Relaxed structures from a DFT study of the Zn vacancy at the Se core of the 30° Shockley partial in ZnSe (F-43m)

They can include metastable forms and reference structures, such as a clean host or a free molecule. Learned potentials proposed many of the starting structures, and made any amorphous part.

The defect in the dipole's cell (Se288Zn287), relaxed in r2SCAN:
575
Lattice="21.4935 -19.6491 0.9503 20.2659 19.6491 -1.1305 0 0 16.0278" pbc="T T T"
Zn 13.335 10.172 -0.456
Zn 27.236 10.263 -0.504
Se 27.24 12.697 -0.452
Se 22.655 6.132 -0.354
Zn 17.957 6.886 -0.362
Zn 24.943 6.976 -0.409
Se 17.979 9.36 -0.387
Se 24.936 9.418 -0.42
Zn 20.289 10.193 -0.376
Se 13.363 12.653 -0.444
Zn 15.694 13.452 -0.366
Zn 22.633 13.495 -0.373
Zn 22.7 3.683 -0.277
Se 20.319 12.654 -0.348
Se 22.682 15.948 -0.298
Zn 18.084 16.752 -0.264
Se 25.252 -0.419 -0.075
Zn 20.595 0.398 -0.095
Zn 27.491 0.47 -0.095
Se 23.126 -3.68 0.094
Zn 18.445 -2.859 0.097
Zn 25.429 -2.876 0.116
Se 16.173 -3.704 0.18
Se 30.212 -3.621 0.226
Zn 16.234 -6.122 0.256
Zn 30.193 -6.126 0.312
Se 13.934 -6.981 0.364
Zn 9.294 -6.146 0.589
Zn 32.563 -2.917 0.573
Se 9.287 -3.717 0.701
Se 37.242 -3.728 0.663
Zn 11.596 -2.885 0.651
Zn 4.735 -2.85 0.782
Se 39.7 -0.434 0.808
Se 4.844 -0.393 0.877
Se 32.775 -0.419 0.86
Zn 2.558 0.431 0.948
Zn 37.42 0.407 0.861
Zn 9.362 0.396 1.006
Se 37.581 2.855 1.065
Zn 5.088 3.701 1.148
Se 9.754 2.836 1.243
Zn 33.081 3.793 1.21
Se 33.063 6.207 1.284
Zn 7.5 6.939 1.314
Se 11.574 -0.513 1.433
Zn 30.746 0.671 1.403
Zn 12.201 3.512 1.42
Se 30.752 3.036 1.454
Se 12.15 6.033 1.492
Zn 28.402 7.027 1.469
Se 28.401 9.451 1.487
Se 19.164 6.102 1.647
Se 26.123 6.161 1.591
Zn 14.47 6.855 1.568
Zn 21.462 6.931 1.645
Se 14.49 9.344 1.553
Se 21.459 9.387 1.626
Zn 16.808 10.164 1.611
Zn 23.763 10.223 1.589
Se 16.843 12.636 1.637
Se 23.775 12.67 1.624
Zn 26.084 13.506 1.563
Se 16.912 2.802 1.661
Se 23.891 2.859 1.735
Zn 19.19 3.638 1.714
Zn 26.149 3.725 1.66
Zn 19.163 13.465 1.658
Se 19.219 15.926 1.733
Zn 21.542 16.775 1.715
Se 14.926 -0.507 1.904
Se 21.793 -0.42 1.928
Se 28.712 -0.404 1.934
Zn 17.136 0.334 1.922
Zn 24.062 0.415 1.911
Se 24.236 -16.765 2.094
Zn 19.637 -15.949 2.135
Se 19.642 -3.689 2.109
Se 26.645 -3.667 2.141
Zn 21.931 -2.868 2.086
Se 19.7 -13.5 2.214
Se 26.648 -13.487 2.188
Zn 22.021 -12.67 2.18
Se 22.043 -10.216 2.212
Zn 24.362 -9.4 2.212
Se 24.358 -6.939 2.187
Zn 19.696 -6.13 2.193
Zn 26.675 -6.141 2.224
Zn 28.966 -2.892 2.186
Zn 15.112 -2.847 2.248
Zn 15.124 -12.653 2.305
Se 15.108 -10.226 2.349
Se 29.013 -10.231 2.279
Zn 17.42 -9.4 2.265
Se 17.397 -6.965 2.255
Se 31.359 -6.949 2.336
Zn 31.344 -9.442 2.376
Zn 12.795 -6.274 2.413
Zn 10.455 -9.406 2.509
Zn 33.697 -6.187 2.505
Se 12.857 -3.876 2.457
Se 10.45 -6.983 2.569
Se 33.743 -3.703 2.578
Zn 8.143 -2.881 2.715
Zn 36.096 -2.911 2.67
Se 5.831 -3.702 2.78
Zn 40.862 0.413 2.821
Se 1.389 -0.414 2.945
Se 8.104 -0.434 2.907
Se 36.241 -0.442 2.851
Zn 5.878 0.462 2.946
Zn 33.997 0.458 2.886
Zn 36.476 3.708 3.082
Se 6.219 2.894 3.166
Se 34.149 2.884 3.192
Zn 8.612 3.64 3.244
Se 8.645 6.112 3.331
Zn 31.906 7.016 3.309
Se 11.004 9.365 3.443
Se 13.414 2.747 3.547
Zn 29.55 3.826 3.476
Se 29.584 6.233 3.459
Zn 10.999 6.87 3.471
Zn 13.331 10.162 3.547
Zn 27.234 10.255 3.504
Zn 15.719 3.596 3.636
Se 15.668 6.074 3.593
Zn 17.976 6.896 3.641
Zn 24.942 6.973 3.598
Se 17.979 9.364 3.62
Se 24.933 9.414 3.586
Zn 20.289 10.192 3.631
Se 13.36 12.644 3.562
Se 27.238 12.688 3.551
Zn 15.69 13.447 3.64
Zn 22.625 13.489 3.637
Se 20.423 2.849 3.736
Se 27.33 2.892 3.669
Zn 22.702 3.682 3.727
Se 22.653 6.131 3.651
Se 20.312 12.651 3.659
Se 22.663 15.941 3.711
Zn 18.08 16.751 3.745
Se 11.579 -0.638 3.859
Se 18.365 -0.436 3.95
Se 25.252 -0.419 3.934
Zn 13.921 0.323 3.89
Zn 20.625 0.404 3.926
Zn 27.493 0.468 3.913
Se 20.762 -16.782 4.131
Zn 23.09 -15.942 4.102
Se 23.128 -3.68 4.104
Zn 18.493 -2.87 4.124
Zn 25.43 -2.876 4.124
Se 23.166 -13.487 4.18
Zn 18.563 -12.67 4.228
Zn 25.496 -12.673 4.192
Se 25.525 -10.208 4.22
Zn 20.882 -9.4 4.218
Se 20.868 -6.951 4.199
Se 27.866 -6.931 4.241
Zn 23.176 -6.136 4.185
Se 16.228 -3.745 4.238
Se 30.211 -3.622 4.234
Se 16.245 -13.502 4.299
Se 18.569 -10.227 4.266
Zn 27.855 -9.41 4.273
Zn 16.249 -6.171 4.281
Zn 30.191 -6.127 4.319
Zn 13.96 -9.449 4.385
Se 13.956 -7.032 4.415
Zn 11.639 -3.073 4.399
Se 11.626 -10.212 4.496
Zn 9.292 -6.161 4.592
Zn 32.563 -2.918 4.58
Se 9.292 -3.731 4.677
Se 37.239 -3.732 4.67
Zn 4.712 -2.861 4.8
Se 39.697 -0.435 4.817
Se 4.764 -0.407 4.93
Se 32.777 -0.42 4.87
Zn 9.398 0.364 4.855
Zn 37.418 0.408 4.87
Zn 2.5 0.437 4.981
Se 37.578 2.856 5.076
Se 9.816 2.778 5.237
Zn 5.075 3.706 5.174
Zn 33.081 3.791 5.219
Se 33.064 6.205 5.295
Zn 7.496 6.933 5.33
Zn 30.748 0.67 5.413
Se 30.752 3.035 5.464
Zn 12.219 3.516 5.513
Se 12.159 6.024 5.493
Zn 28.405 7.032 5.476
Se 28.407 9.456 5.495
Se 26.125 6.163 5.598
Zn 14.48 6.859 5.584
Se 14.49 9.344 5.56
Se 21.463 9.391 5.633
Zn 16.809 10.164 5.62
Zn 23.767 10.228 5.597
Se 16.841 12.635 5.644
Se 23.782 12.675 5.629
Zn 26.092 13.516 5.568
Se 16.937 2.829 5.69
Se 23.892 2.861 5.741
Zn 19.231 3.651 5.727
Zn 26.151 3.728 5.667
Se 19.172 6.11 5.655
Zn 21.472 6.937 5.653
Zn 19.161 13.463 5.668
Se 19.214 15.924 5.742
Zn 21.536 16.771 5.729
Se 21.803 -0.42 5.947
Se 28.713 -0.403 5.942
Zn 17.168 0.379 5.918
Zn 24.072 0.419 5.924
Se 14.898 -0.451 6.012
Se 24.222 -16.762 6.105
Zn 19.633 -15.948 6.144
Se 19.659 -3.694 6.139
Se 26.645 -3.666 6.15
Zn 21.947 -2.869 6.103
Se 19.698 -13.499 6.225
Se 26.641 -13.483 6.2
Zn 22.019 -12.669 6.19
Se 22.04 -10.215 6.221
Zn 24.359 -9.4 6.22
Se 24.357 -6.938 6.196
Zn 19.705 -6.137 6.209
Zn 26.674 -6.139 6.231
Zn 15.03 -2.888 6.198
Zn 28.966 -2.89 6.193
Zn 15.127 -12.663 6.324
Se 29.012 -10.236 6.285
Zn 17.425 -9.407 6.286
Se 17.406 -6.972 6.289
Se 31.359 -6.954 6.34
Se 15.116 -10.238 6.383
Zn 31.343 -9.447 6.38
Zn 12.787 -6.19 6.41
Se 12.766 -3.776 6.418
Zn 10.461 -9.392 6.515
Zn 33.696 -6.19 6.511
Se 10.457 -6.967 6.575
Se 33.743 -3.705 6.585
Zn 36.096 -2.912 6.678
Zn 8.175 -2.845 6.709
Se 5.856 -3.693 6.774
Zn 40.847 0.414 6.84
Se 8.225 -0.414 6.85
Se 36.244 -0.443 6.862
Zn 5.976 0.43 6.912
Zn 34 0.459 6.896
Se 1.367 -0.419 6.978
Zn 36.476 3.711 7.096
Se 6.246 2.879 7.16
Se 34.151 2.886 7.202
Zn 8.643 3.596 7.248
Se 8.656 6.087 7.327
Zn 31.908 7.028 7.317
Se 11.006 9.363 7.445
Zn 29.55 3.832 7.483
Se 29.587 6.24 7.467
Zn 11 6.867 7.478
Zn 27.238 10.266 7.51
Se 13.426 2.79 7.589
Se 15.677 6.09 7.606
Zn 24.947 6.977 7.606
Se 17.985 9.373 7.627
Se 24.938 9.419 7.593
Zn 13.332 10.164 7.555
Zn 20.296 10.199 7.638
Se 13.361 12.646 7.569
Se 27.246 12.698 7.555
Zn 15.691 13.449 7.649
Zn 22.634 13.495 7.642
Se 11.492 -0.564 7.704
Se 27.332 2.896 7.677
Zn 15.733 3.619 7.678
Zn 22.711 3.685 7.737
Se 22.657 6.134 7.66
Zn 17.987 6.907 7.653
Se 20.32 12.657 7.665
Se 22.681 15.947 7.715
Se 20.43 2.852 7.752
Zn 18.083 16.75 7.757
Se 25.255 -0.417 7.946
Zn 20.61 0.404 7.929
Zn 27.496 0.471 7.922
Se 18.336 -0.425 7.95
Zn 13.671 0.343 8.015
Se 20.758 -16.783 8.139
Zn 23.085 -15.941 8.115
Se 23.132 -3.681 8.12
Zn 18.463 -2.868 8.125
Zn 25.434 -2.875 8.136
Se 23.164 -13.486 8.189
Zn 18.565 -12.67 8.242
Zn 25.492 -12.668 8.203
Se 25.525 -10.205 8.226
Zn 20.885 -9.401 8.231
Se 20.871 -6.952 8.216
Se 27.867 -6.929 8.246
Zn 23.178 -6.137 8.197
Se 16.177 -3.695 8.225
Se 30.212 -3.621 8.239
Se 16.246 -13.499 8.32
Se 18.572 -10.226 8.286
Zn 27.855 -9.408 8.277
Zn 16.231 -6.129 8.287
Zn 30.192 -6.125 8.322
Zn 13.952 -9.405 8.392
Se 13.935 -6.981 8.416
Zn 11.601 -2.839 8.436
Se 11.627 -10.198 8.503
Zn 9.298 -6.131 8.595
Zn 32.563 -2.917 8.586
Se 9.297 -3.708 8.681
Se 37.24 -3.73 8.679
Zn 4.736 -2.854 8.797
Se 39.7 -0.437 8.839
Se 4.818 -0.4 8.911
Se 32.775 -0.418 8.875
Zn 9.632 0.338 8.934
Zn 37.42 0.404 8.883
Zn 2.544 0.433 8.979
Se 37.582 2.852 9.084
Zn 5.093 3.701 9.164
Zn 33.082 3.802 9.227
Se 9.828 2.807 9.266
Se 33.065 6.217 9.303
Zn 7.502 6.933 9.318
Zn 30.75 0.677 9.42
Se 30.754 3.042 9.471
Se 12.164 6.055 9.503
Zn 28.406 7.039 9.484
Se 28.408 9.464 9.502
Zn 12.208 3.549 9.563
Se 26.127 6.167 9.606
Zn 14.485 6.876 9.602
Se 14.496 9.358 9.568
Se 21.469 9.397 9.64
Zn 16.816 10.174 9.629
Zn 23.773 10.234 9.603
Se 23.79 12.682 9.636
Zn 26.101 13.527 9.571
Se 16.941 2.842 9.71
Zn 19.232 3.658 9.744
Zn 26.152 3.73 9.676
Se 19.178 6.118 9.665
Zn 21.477 6.943 9.662
Se 16.849 12.644 9.652
Zn 19.17 13.47 9.675
Se 19.23 15.93 9.75
Zn 21.557 16.776 9.734
Se 23.892 2.863 9.753
Zn 17.139 0.388 9.935
Zn 24.06 0.419 9.929
Se 14.87 -0.418 10.02
Se 21.787 -0.417 9.951
Se 28.717 -0.401 9.95
Se 24.238 -16.763 10.105
Se 19.635 -3.684 10.14
Zn 21.929 -2.866 10.107
Zn 19.637 -15.951 10.155
Se 19.703 -13.503 10.233
Se 26.647 -13.486 10.2
Zn 22.023 -12.671 10.201
Se 22.047 -10.218 10.23
Zn 24.365 -9.4 10.23
Se 24.363 -6.94 10.205
Zn 19.692 -6.128 10.215
Zn 26.679 -6.139 10.239
Se 26.65 -3.666 10.158
Zn 28.97 -2.889 10.201
Zn 14.995 -2.849 10.224
Zn 15.121 -12.63 10.333
Se 29.014 -10.235 10.284
Zn 17.415 -9.382 10.291
Se 17.386 -6.945 10.293
Se 31.359 -6.948 10.344
Se 15.101 -10.199 10.396
Zn 31.343 -9.44 10.379
Zn 12.771 -6.13 10.419
Se 12.725 -3.718 10.422
Zn 10.46 -9.376 10.521
Zn 33.698 -6.187 10.517
Se 10.453 -6.953 10.579
Se 33.743 -3.703 10.591
Zn 36.096 -2.912 10.685
Zn 8.189 -2.824 10.707
Se 5.869 -3.682 10.781
Se 8.266 -0.39 10.848
Zn 40.88 0.41 10.849
Se 36.239 -0.443 10.869
Zn 6.013 0.44 10.902
Zn 33.997 0.461 10.901
Se 1.41 -0.414 10.987
Zn 36.477 3.712 11.098
Se 6.25 2.89 11.162
Se 34.151 2.888 11.206
Zn 8.638 3.636 11.25
Se 8.653 6.121 11.328
Zn 31.91 7.043 11.324
Se 11.005 9.391 11.448
Zn 29.552 3.839 11.49
Se 29.59 6.247 11.473
Zn 10.996 6.902 11.479
Zn 27.239 10.27 11.518
Se 13.416 2.8 11.604
Se 15.678 6.1 11.616
Zn 24.946 6.98 11.614
Se 17.99 9.379 11.635
Se 24.939 9.422 11.601
Zn 13.336 10.174 11.564
Zn 20.3 10.205 11.645
Se 13.364 12.655 11.576
Se 27.244 12.703 11.564
Zn 22.643 13.502 11.649
Se 27.334 2.899 11.684
Zn 15.713 3.622 11.7
Zn 22.704 3.686 11.748
Se 22.657 6.135 11.669
Zn 17.986 6.912 11.663
Se 20.328 12.663 11.673
Zn 15.695 13.453 11.656
Se 22.7 15.954 11.725
Se 20.424 2.854 11.766
Zn 18.087 16.752 11.759
Se 11.528 -0.52 11.87
Se 25.254 -0.417 11.948
Zn 20.588 0.405 11.937
Zn 27.493 0.473 11.926
Se 18.317 -0.417 11.958
Se 20.771 -16.785 12.146
Zn 23.1 -15.946 12.118
Se 23.129 -3.68 12.119
Zn 18.433 -2.855 12.131
Zn 25.431 -2.874 12.139
Zn 13.743 0.337 12.125
Se 23.173 -13.49 12.197
Zn 18.566 -12.667 12.243
Zn 25.503 -12.674 12.208
Se 25.531 -10.21 12.234
Zn 20.886 -9.398 12.234
Se 20.871 -6.95 12.214
Zn 23.178 -6.135 12.2
Se 16.143 -3.669 12.244
Se 30.213 -3.622 12.248
Se 16.248 -13.498 12.313
Se 18.574 -10.224 12.279
Zn 27.86 -9.41 12.281
Se 27.869 -6.931 12.253
Zn 16.211 -6.097 12.297
Zn 30.195 -6.127 12.331
Zn 13.938 -9.344 12.408
Se 13.9 -6.91 12.449
Se 11.627 -10.181 12.511
Zn 11.59 -2.807 12.477
Zn 9.295 -6.128 12.6
Zn 32.564 -2.917 12.594
Se 9.296 -3.706 12.685
Se 37.244 -3.727 12.685
Zn 4.758 -2.845 12.805
Se 39.702 -0.435 12.835
Se 4.89 -0.391 12.935
Se 32.773 -0.418 12.882
Zn 9.614 0.43 12.899
Zn 37.422 0.407 12.884
Zn 2.597 0.427 12.995
Se 37.584 2.855 13.087
Zn 5.098 3.696 13.168
Zn 33.081 3.798 13.231
Se 9.818 2.868 13.263
Se 33.064 6.213 13.305
Zn 7.504 6.944 13.328
Zn 30.746 0.674 13.424
Se 30.753 3.039 13.476
Se 12.155 6.099 13.497
Zn 28.408 7.044 13.49
Se 28.413 9.47 13.509
Zn 12.238 3.604 13.6
Se 26.129 6.169 13.612
Zn 14.484 6.88 13.614
Se 14.498 9.364 13.576
Se 21.468 9.397 13.648
Zn 16.817 10.175 13.636
Zn 23.772 10.237 13.611
Se 23.793 12.686 13.645
Zn 26.105 13.533 13.582
Se 16.922 2.834 13.718
Zn 26.152 3.732 13.682
Se 19.172 6.115 13.673
Zn 21.47 6.942 13.67
Se 16.85 12.645 13.659
Zn 19.17 13.47 13.68
Zn 21.552 16.774 13.735
Se 23.894 2.863 13.759
Zn 19.203 3.652 13.754
Se 19.227 15.93 13.754
Se 21.792 -0.418 13.947
Zn 17.042 0.354 13.931
Zn 24.061 0.419 13.931
Se 28.713 -0.403 13.955
Se 24.247 -16.766 14.114
Se 19.637 -3.686 14.129
Zn 21.927 -2.866 14.106
Zn 19.64 -15.95 14.156
Se 19.704 -13.501 14.235
Se 26.654 -13.489 14.211
Zn 22.025 -12.67 14.203
Se 22.046 -10.217 14.234
Zn 24.365 -9.4 14.234
Se 24.361 -6.939 14.209
Zn 19.694 -6.126 14.212
Zn 26.678 -6.141 14.245
Se 26.647 -3.667 14.162
Zn 28.967 -2.89 14.207
Zn 14.991 -2.714 14.242
Se 14.795 -0.34 14.178
Zn 15.123 -12.644 14.326
Se 29.015 -10.227 14.295
Zn 17.423 -9.389 14.287
Se 17.394 -6.955 14.275
Se 15.11 -10.215 14.37
Zn 31.346 -9.438 14.395
Se 31.361 -6.947 14.355
Zn 10.466 -9.363 14.531
Zn 33.699 -6.185 14.526
Zn 12.742 -6.022 14.469
Se 12.681 -3.581 14.538
Se 10.453 -6.934 14.592
Se 33.744 -3.701 14.599
Zn 8.221 -2.853 14.722
Zn 36.098 -2.91 14.691
Se 5.886 -3.671 14.799
Zn 40.871 0.414 14.844
Se 8.406 -0.402 14.894
Se 36.241 -0.441 14.872
Zn 6.099 0.43 14.941
Zn 33.997 0.46 14.906
Se 1.398 -0.416 14.97
Zn 36.477 3.71 15.102
Se 6.252 2.883 15.174
Se 34.151 2.886 15.211
Zn 8.623 3.657 15.244
Se 8.654 6.133 15.342
Zn 31.907 7.028 15.328
Se 13.321 2.655 15.538
Zn 29.55 3.831 15.496
Se 29.586 6.239 15.479
Zn 11.008 6.889 15.5
Se 11.007 9.383 15.465
Se 15.657 6.05 15.618
Se 27.332 2.895 15.69
Zn 15.565 3.535 15.664
Se 20.424 2.848 15.764
Se 18.337 -0.427 15.941
Zn 23.098 -15.944 16.121
Se 20.769 -16.782 16.151
Se 23.171 -13.489 16.201
Zn 18.565 -12.669 16.247
Zn 25.501 -12.671 16.211
Se 25.529 -10.208 16.24
Zn 20.884 -9.398 16.238
Se 20.868 -6.949 16.217
Zn 23.175 -6.135 16.205
Se 16.247 -13.5 16.315
Se 18.572 -10.226 16.282
Zn 27.858 -9.409 16.292
Se 27.868 -6.93 16.261
Zn 13.95 -9.405 16.381
Se 11.626 -10.198 16.512
